First-principles data

| Crystal | Case | Theory | Result |
|---|---|---|---|
| gaseous GeH3(SH) | - | PBE0-D3(BJ) | Ge-H distance (centre to ligand) 1.527 Å; Ge-S distance (centre to ligand) 2.222 Å; intrinsic atomic orbital charge on the central Ge 0.46 e; Bader charge on the central Ge 1.42 e |
| gaseous GeHEt⁻ | doublet, anion of: ethylhydridogermanium | ωB97X-D3(BJ) | Ge-H distance (center to ligand) 1.623 Å; Ge-C distance (center to ligand) 2.052 Å; C-Ge-H angle 93 degrees |
| gaseous GeH3Me | - | PBE0-D3(BJ) | Ge-H distance (centre to ligand) 1.530 Å; Ge-C distance (centre to ligand) 1.946 Å; intrinsic atomic orbital charge on the central Ge 0.51 e; Bader charge on the central Ge 1.43 e |
| first transition state in the aqueous cleavage of the Ge-H bond of Ge(OH)3-H by HF2⁻ | 3 further explicit waters, etchant at 1 mol/L, associative path; at this point: Ge-F forms | B3LYP-D4/C-PCM | Ge-H distance (bond to the leaving group) 1.520 Å; magnitude of the imaginary frequency 32 cm-1; Ge-F distance (forming bond) 2.621 Å; angle between the forming bond and the bond to the leaving group 79 degrees |
| second transition state in the aqueous cleavage of the Ge-H bond of GeH(GeH3)2-H (a cluster model of germanium) by OH⁻ | no further explicit waters, etchant at 1 mol/L, direct path with no adduct; at this point: H transfer | B3LYP-D4/C-PCM | Ge-H distance (bond to the leaving group) 3.367 Å; magnitude of the imaginary frequency 1173 cm-1 |
| second transition state in the aqueous oxidation of the Ge-H bond of GeF3-H by H2O2 | 3 further explicit waters, etchant at 1 mol/L, multistep oxidation; at this point: H transfer | B3LYP-D4/C-PCM | Ge-H distance (bond to the leaving group) 1.527 Å; magnitude of the imaginary frequency 411 cm-1 |
| transition state in the aqueous cleavage of the Ge-H bond of GeH(GeH3)2-H (a cluster model of germanium) by F⁻ | 4 further explicit waters, etchant at 1 mol/L, direct path with no adduct; at this point: Ge-F forms, Ge-H breaks and H transfer | B3LYP-D4/C-PCM | Ge-H distance (bond to the leaving group) 2.081 Å; magnitude of the imaginary frequency 593 cm-1; Ge-F distance (forming bond) 1.909 Å; angle between the forming bond and the bond to the leaving group 177 degrees |
| gaseous GeHI2⁻ | singlet, anion of: diiodogermyl radical | ωB97X-D3(BJ) | Ge-H distance 1.593 Å; Ge-I distance (center to ligand) 2.662 Å; smallest H-Ge-I angle 91 degrees; largest H-Ge-I angle 92 degrees; I-Ge-I angle 99 degrees |
| gaseous GeHEt3 | name: triethylgermane | ωB97X-D3(BJ) | Ge-H distance (center to ligand) 1.550 Å; Ge-C distance (center to ligand) 1.958 Å; C-Ge-C angle 110 degrees; C-Ge-H angle 109 degrees |
| gaseous GeH2Cl⁻ | singlet, anion of: chlorogermyl radical | ωB97X-D3(BJ) | Ge-H distance (center to ligand) 1.606 Å; Ge-Cl distance 2.353 Å; Cl-Ge-H angle 94 degrees; H-Ge-H angle 93 degrees |
| second transition state in the aqueous cleavage of the Ge-H bond of Ge(GeH3)2F-H (a cluster model of germanium) by F⁻ | 3 further explicit waters, etchant at 1 mol/L, associative path; at this point: Ge-H breaks and H transfer | B3LYP-D4/C-PCM | Ge-H distance (bond to the leaving group) 2.137 Å; magnitude of the imaginary frequency 497 cm-1 |
| gaseous GeH2(CO) | name: carbonyldihydridogermanium | ωB97X-D3(BJ) | Ge-H distance (center to ligand) 1.580 Å; Ge-C distance 2.057 Å; C-Ge-H angle 84 degrees; H-Ge-H angle 94 degrees |